## monoclinic HfO2 (space group P21/c), point defect Co_i, spin state with total moment 1 μB for defect charge +2 and 2 μB for defect charge +1
HSE06 + one-dimensional multiphonon theory results
remark: a lower electronic state was found; the host also self-traps holes; such values missed their lab check badly, and real capture can be far faster
direct multiphonon-emission cross section for valence-band hole capture at 300 K, q = +1: 8.9e-24 cm²
direct multiphonon-emission cross section for valence-band hole capture at 450 K, q = +1: 2.2e-22 cm²
direct multiphonon hole capture coefficient at 300 K for the defect in charge state +1: 5.9e-17 cm³/s
apparent activation energy E_σ for hole capture at charge +1, from the cross-section near 300 K: 0.19 eV